| Compound | System | Theory | Remark | ⁶⁷Zn quadrupolar coupling constant C_Q [MHz] | EFG asymmetry parameter η |
|---|---|---|---|---|---|
| underdense amorphous InGaZnO₄ of density 5.24 g/cm³ | Zn atom (bonded to 3 O; 3.10 Å from the defect) at interstitial H (charge -1; as a hydroxyl; nearest metals Ga at 2.5 Å, In at 2.8 Å, Zn at 3.1 Å, Ga at 3.2 Å and Zn at 5.4 Å) | DFT-r2SCAN | such values missed their lab check; a learned potential made the glass; it may ionize in a larger cell; metals trap two of the electrons, and in HSE06 such forms are almost never as stable as charge +1; includes a lasting rearrangement of the glass | 58.2 | 0.33 |